According to DFT-r2SCAN, NiCuZn in C2/c has a 400–700 nm absorption cross section per volume of a sphere in water in the small-particle limit of 19 μm²/μm³ and a 700–1350 nm absorption cross section per volume of a sphere in water in the small-particle limit of 4.5 μm²/μm³. According to r2SCAN+rVV10, Rb2PmSmTe4 in P2/m has an electron effective mass of 0.50 m_e. According to DFT-r2SCAN, Pt2AuZn5 in I4/mmm has a Pt 5d partial density of states at the Fermi level per eV per Pt atom of 0.25, an Au 5d partial density of states at the Fermi level per eV per Au atom of 0.071 and a Zn 3d partial density of states at the Fermi level per eV per Zn atom of 0.007. At the DFT-r2SCAN level, Co5Ni4Pt in P1 shows a magnetic moment on the platinum atom of 0.37 μB. According to DFT-r2SCAN, Ti2Ta2NbB6 in Cmmm has an imaginary part of the interband dielectric function at 3 eV of 15 and an imaginary part of the interband dielectric function at 5 eV of 10. According to DFT-r2SCAN, Sc5RuCu4 in P4/mmm (remark: metallic, and in good metals electrons carry most of the heat) has a bulk/shear modulus ratio of 2.22, a speed of longitudinal sound waves of 5.40 km/s, a S-wave velocity VS of 2.87 km/s, a Debye velocity of 3.21 km/s, a Debye temperature of 372 K and a κL,min of 0.94 W/m-K. At the r2SCAN+rVV10 level, Ba2Pd5Sb4 in Fmmm shows a mean Bader charge on barium atoms of 1.33 e, a mean Bader charge on palladium atoms of -0.53 e and a mean Bader charge on antimony atoms of 0.00 e. Measurements on Ga(OH)3 (phase not stated) find a formation enthalpy of -964 kJ/mol, or -1.43 eV/atom (298 K). At the DFT-r2SCAN level, Ga(OH)3 in R-3 shows a formation energy of -1.4 eV atom⁻¹. According to DFT-r2SCAN, Pu3Co in Cmcm has a reflectance at 450 nm of 58 %, a reflectance at 550 nm of 59 %, a reflectance at 633 nm of 62 % and a reflectance at 650 nm of 63 %. At the DFT-r2SCAN level, Ba5Zn4In in P4/mmm shows a T_lum (film thickness 10 nm) of 34 %, a hyperbolic spectral bandwidth Δ(ħω) of 0.00 eV and an absorptive part ε2 of the interband dielectric function averaged from 800 to 2500 nm of 26. At the DFT-r2SCAN level, YRhGe2 in R-3m shows a λ_dip (reflectance) of 420 nm and a reflectance at the dip of 36 %. According to DFT-r2SCAN, KCO2N3 in P21/c has an elastic constant C11 of 38.1 GPa, an elastic constant C12 of 9.7 GPa, an elastic constant C13 of 17.7 GPa, an elastic constant C22 of 17.2 GPa, an elastic constant C23 of 12.4 GPa and an elastic constant C33 of 28.3 GPa.